DFT results

Formula & Space group & Case & measured & Method & Result \\
\hline
ScTi3As2 & I4mm & - & - & r²SCAN & largest atomic moment 0.51 μB; magnetisation 0.00 T; size of the spin polarisation at Fermi level 0.00 %; lead of parallel spins over the best other order -17 meV per magnetic atom \\
MnFe$_{14}$Ge & Cmmm & - & - & r²SCAN & net moment 2.46 μB per atom \\
SrCaMgP2 & Cmc21 & - & - & HSE & computed least direct gap 2.09 eV \\
Y3Cu5 & Cmcm & (010) surface & - & r²SCAN & surface energy 1.12 J/m² \\
Ti4Rh3 & I4/mmm & - & - & r²SCAN & shear modulus 37 GPa; Young's modulus 105 GPa \\
α-AgGaO$_2$ & R$\bar{3}$m & - & - & r²SCAN & density 7.27 g/cm³; energy above competing phases -63 meV/atom; cohesive energy 4.27 eV/atom \\
TbCdSn$_2$ & P4/mmm & - & - & r²SCAN & energy of formation -0.47 eV per atom \\
SrAcIn2 & Fm-3m & - & - & r²SCAN & volume 34.1 Å³ per atom \\
Sr$_{24}$Ca$_7$CdO$_{32}$ & R3m & treated as non-magnetic & - & PBE0 & volume 16.3 Å³ per atom \\
orthorhombic Y$_2$Mo$_3$O$_{12}$ & Pbcn & - & Y2Mo3O12 (phase not stated): optical gap = 4.1 eV (undoped, sol-gel sample, absorbs water, optical absorption) & DD-r2SCANH with spin-orbit coupling & computed band gap 7.52 eV \\
Gd15Bi16InO48 & R3 & - & - & HSE & computed band gap 3.75 eV \\
beta-HgO$_2$ & - & - & - & HSE & computed least direct gap 2.60 eV; computed band gap with spin-orbit coupling 2.14 eV; density 8.09 g/cm³; energy above competing phases 312 meV/atom \\